Calculated properties

Q: What does r2SCAN0 give for C46H26Br6N8O12 in P-1, triclinic (at a pressure of 3 GPa)?
A: The theoretical lowest direct band-gap energy E_dir is 3.017 eV.

Q: What does mBEEF give for ordered AlGaS2.5Se0.5 in C2, monoclinic?
A: The me* is 0.47 m_0.

Q: What does HSE06 give for AgPd2Sr2 in C2/c, monoclinic?
A: The atomic volume is 24.9 Å3/atom.

Q: What does CHGNet 0.3.0 (machine-learned potential) give for ordered Ba2.5Sr0.5Ti2O7 in Amm2, orthorhombic (uniaxial strain ε = +0.5% along [001])?
A: The strain energy per atom is 0.097 meV/atom and the uniaxial stress (+ tensile, − compressive) is 0.480 GPa.

Q: What does MS-PBEl give for C7H10O5 in P2_1, monoclinic (at a pressure of 1.5 GPa) (remark: doubtful)?
A: The directional harmonic mean hole mass ⟨1/mh*⟩⁻¹ is 7.316 m_0.

Q: What does r2SCAN give for hafnium monosilicide in F-43m, cubic?
A: The heat of formation is 0.47 eV per atom.
Measurements on HfSi (Pnma) find a formation enthalpy of -142 kJ/mol (298 K).

Task: estimate the vdW-DF2 result for Co3Mo in P4/mmm, tetragonal.
Answer: DOS within ~0.2 eV of EF 1.204 states/eV per atom, spin polarisation of the electronic states near the Fermi level -42.38 % and max. atomic spin moment ms 1.718 μB

Q: What does r2SCAN give for Ga2CS in P-4m2, tetragonal?
A: The heat of formation is -0.26 eV per atom.

Q: What does MACE-MPA-0 (machine-learned potential) give for Co6RhRu3 in P3m1, trigonal?
A: The c44 is 95.68 GPa, the polycrystalline Poisson's ratio ν (Hill average) is 0.279, the longitudinal wave speed cL in a polycrystal is 6.104 km/s, the vt (polycrystal) is 3.378 km/s and the elastic Debye temperature θD is 485.0 K.

Task: estimate the LDA result for Hg2SeS in P-4m2.
Answer: atomic volume 26.3 Å3/atom

Q: What does HSE06@PBE give for AlGaZnS4 in I-4, tetragonal (-2.4% (001) biaxial strain)?
A: The theoretical band gap is 4.03 eV.

Task: estimate the r2SCAN+D3(BJ)-ATM result for C12H4F4Cl2Se2 in P-1, triclinic (remark: doubtful).
Answer: me* 4.98 m_0

Task: estimate the PET-OMAD-S (machine-learned potential) result for ZnHg2Te3 in P-3m1, trigonal.
Answer: atomic volume 25.6 Å3/atom

Task: estimate the r2SCAN result for MgMnSn in P4/nmm (spins alternating (110) planes).
Answer: magnetic moment 0.00 μB/atom

Q: What does PET-OMat-S (machine-learned potential) give for Al6Zn2HfY3 in R3m, rhombohedral (remark: without LO-TO splitting)?
A: The highest Γ-point phonon frequency is 392 cm-1.

Q: What does optPBE-vdW give for HfMoSi in P-62m?
A: The atomic volume is 16.7 Å3/atom.